Within PET-OMAD-S (machine-learned potential), Hf5NbIn2 in I4/mmm is found to have a formation energy of -0.1 eV atom⁻¹.

Within r2SCAN+SOC, the (10-10) surface of Ta2RuN3 in P-62m (13.3 Å film) is found to have a density of states within about 0.2 eV of the Fermi energy of 0.554 states/eV per atom.

Li$_{Si}$ in zinc-blende SiGe in F$\bar{4}$3m (1 of 27 replaced) was studied in DFT-PBEsol (remark: doubtful), where its net spin magnetization integrated over the cell equals 0.243 μB and its largest local magnetic moment (spin contribution) equals 0.017 μB.

Within DFT-r2SCAN, VP$_2$O$_7$ in P2$_1$ is found to have a largest local magnetic moment (spin contribution) of 0.872 μB.

Within DFT-HSE06, a neutral Sc interstitial in Sc4SbTe3 in I4/mmm (32-atom cell) is found to have a density of states within about 0.4 eV of the Fermi energy of 0.567 states/eV per atom.

Within PET-OMat-S (machine-learned potential), Bi$_{Se}$ in Hg$_2$Zn$_2$S$_3$Se in Cm (1 of 4 replaced) is found to have an energy of substitution of 2.3 eV.

Hf$_3$Zr$_5$N$_8$ in P$\bar{1}$ was studied in DFT-PBEsol, where its density of states within about 0.4 eV of the Fermi energy equals 0.304 states/eV per atom.

Cl$_{Se}$ (site 1 of 2) in CuBSe$_2$ in Pna2$_1$ (1 of 16 replaced) was studied in DFT-r2SCAN, where its net spin magnetization integrated over the cell equals 1 μB and its largest local magnetic moment (spin contribution) equals 0.151 μB.